First-principles data

- C at the [1-10]-tilt Σ11 (113) symmetric grain boundary in fcc Cu, solute coverage 1.18 atoms/nm²: r²SCAN (remark: this method missed its lab check) ΔE_seg of the lowest-energy segregation site vs. the most stable bulk Cu site (negative = favourable) -0.76 eV